[DFT-HSE06] SnHg2Cd3Se6 (C2): density of electronic states g(E) within roughly 0.4 eV on either side of the Fermi level = 0.109 states/eV per atom
[DFT-r2SCAN] tetragonal V2GaS4 (#141), under uniaxial strain of +2% in the [110] direction, other dimensions fixed: density of electronic states g(E) within roughly 0.4 eV on either side of the Fermi level = 0.449 states/eV per atom, largest single-site spin moment (m_max) = 2.080 μ_B, E_strain = 3.302 meV/atom, uniaxial tensile stress (negative in compression) = 2.772 GPa